Calculated properties

MN15-L gives trigonal Zr3Hf2S7Se3 in P3m1 a computed band gap of 0.42 eV.
LDA predicts that monoclinic NbMn2S6 in C2/m has a net moment of 0.57 μB/atom.
HSE06 gives CdMnS2 in Cm a computed band gap of 2.64 eV. In the lab, Mn0.5Cd0.5S (alloy) shows an optical gap of 2.24 eV (powder, direct-gap plot, (αhν)^2, diffuse reflectance Tauc plot).
HSE06 predicts that orthorhombic PdSnS in Pca21 has a computed smallest direct gap of 0.631 eV.
HSE06+D3 gives trigonal Ca2Al2Te5 in P-3m1 a lattice constant a of 4.329 Å, a lattice constant c of 18.28 Å, a density of 4.322 g/cm³, a mean distance to the nearest neighbour of 2.751 Å, a shortest distance from Te to its first shell of neighbours of 2.501 Å and a longest distance from Te to its first shell of neighbours of 3.136 Å.
HSEsol gives monoclinic Nb2Pt2S7Te in Pm a computed band gap of 0.47 eV.
PET-MAD-S 1.6 (machine-learned potential) predicts that monoclinic Y4N2STe2 in C2/m has a volume of 24.2 Å³/atom.
r²SCAN predicts that Cd6TiO8 in Fm-3m (at 4 GPa) has a mean electron mass of 0.23 m_e.
WC predicts that orthorhombic In2Al3P4Sb in Imm2 (remark: doubtful) has a mean electron mass of 0.34 m_e.
r²SCAN predicts that Zn4Pd2GaAl in P-6m2 has a density of 7.689 g/cm³, a mean distance to the nearest neighbour of 2.524 Å, a lattice constant a of 4.234 Å, a lattice constant c of 7.944 Å and a mean distance from the Zn site to its 11 nearest neighbours of 2.760 Å.
HSE06 predicts that orthorhombic YLuNi2In4 in Amm2 (remark: doubtful) has a density of states within about 0.2 eV of the Fermi level of 0.310 states/eV per atom.
EAM (force field) predicts that Pd9NiAg2 in P4/mmm (-1% biaxial strain in the (001) plane) has an energy relative to the unstrained cell of 1.293 meV/atom and a mean in-plane stress, positive in tension of -1.448 GPa.